DFT results

Task: estimate the DFT-r2SCAN result for arsenic replacing selenium (site 1 of 3) in Be2Se3Zn (Cc) (sublattice concentration 1/18).
Answer: unit-cell parameter a 6.545 Å, b 11.35 Å, cell length c 6.478 Å, avg. dopant–NN distance (4 neighbors) 2.322 Å and volume change per atom 0.067 %

Q: What does DFT-r2SCAN give for gallium replacing silicon (site 10 of 10) in CSi10Sn (Pm) (sublattice concentration 1/40)?
A: The unit-cell parameter a is 6.633 Å, the b is 3.739 Å, the cell length c is 9.320 Å, the avg. dopant–NN distance (4 neighbors) is 2.349 Å and the volume change per atom is 0.091 %.

Q: What does DFT-r2SCAN give for zirconium replacing calcium in Ca3RhSr (R-3m) (sublattice concentration 1/21)?
A: The unit-cell parameter a is 7.944 Å, the cell length c is 9.740 Å, the avg. dopant–NN distance (2 neighbors) is 2.498 Å and the volume change per atom is -1.264 %.

Q: What does DFT-r2SCAN give for Ag8MgSr3 (Cm)?
A: The unit-cell parameter a is 9.990 Å, the b is 5.767 Å and the cell length c is 10.08 Å.